Calculated properties

cubic Sc₄C₃ [I4̄3d], (110) in-plane biaxial strain of -0.8% / hybrid DFT (HSE06) / calculated minimum direct band gap 0.981 eV / strain energy 1.395 meV per atom / average in-plane stress (tensile positive) -2.028 GPa
monoclinic RhSnTe [P2₁/c], (010) in-plane biaxial strain of -3% / hybrid DFT (HSE06) / calculated minimum direct band gap 0.635 eV / strain energy 29.05 meV per atom / average in-plane stress (tensile positive) -7.205 GPa
tetragonal BeHgSiSe₄ [I4̄], cell parameters taken from BeHgGeSe₄ / hybrid DFT (HSE06) / calculated minimum direct band gap 2.141 eV
orthorhombic Ba₂Sc₂O₅ [Pbam], at 6 GPa / RS-DDH / calculated minimum direct band gap 4.938 eV / median of the energy distribution of optical transitions 10.68 eV
InPS2Se2 [P1] / DD-r2SCANH / calculated minimum direct band gap 3.395 eV
Ga2AlSbSe3 [Cm] / WC (remark: doubtful: the gap is so narrow that the bands may be crossed or inverted) / calculated minimum direct band gap 0.125 eV
Ga5Al3Te3Se5 [P3m1], +1.2% shear strain between [11-20] and [1-100] / HSE06+D3(BJ) / calculated minimum direct band gap 1.289 eV
brownmillerite Sr₂In₂O₅ / B1WC / calculated minimum direct band gap 2.178 eV
Mg2InVO6 [R3] / DSH / calculated minimum direct band gap 4.250 eV
monoclinic Ba₂BiSb₃S₈ [Cm] / HSE06+D3(BJ) / calculated minimum direct band gap 1.992 eV
monoclinic TlSeS [P2₁/c], at 1.5 GPa / HLE17 / calculated minimum direct band gap 0.979 eV
monoclinic Ge₂Sb₄SeTe₇ [Pm], [010], [001] shear strain component = +3.38% / B3LYP (remark: doubtful) / calculated minimum direct band gap 0.838 eV
cubic ScAl₃N₄ [P4̄3m] / SG4 / calculated minimum direct band gap 3.550 eV
trigonal NaAg₂LaP₂ [P3̄m1] / BLYP / calculated minimum direct band gap 0.966 eV
CS2 [Pa-3], +1.6% biaxial strain in the (001) plane, other dimensions held / HSE06+D3 / calculated minimum direct band gap 4.530 eV / strain energy 0.128 meV per atom / average in-plane stress (tensile positive) 0.098 GPa
La2AsN [P4/mmm], +2.4% uniaxial strain along [110], other dimensions held / DFT (r2SCAN) (remark: doubtful: the gap is so narrow that the bands may be crossed or inverted) / calculated minimum direct band gap 0.039 eV